CNb2Sb MAX phase (11-20) (#194), 5.0 Å film | PBEsol | surface energy 2.06 J m-2